crystal, system, method, remark, min. Hf-O bond distance [Å], longest Hf-O bond distance [Å], hafnium–nitrogen bond distance to the adsorbate [Å]
monoclinic HfO2(001) hydroxylated to 7.6 bridged OH groups/nm², "surface Hf atom (bonded to 6 O, and to N of the adsorbate; 1.0 Å below the adsorbate-free surface's top heavy atom; one of 2 alike) beside intact adsorbed Hf(NMe2)4, at a coverage of 0.95/nm²", r2SCAN+rVV10, "at best metastable, as a reacted form is lower", 1.99, 2.31, 2.51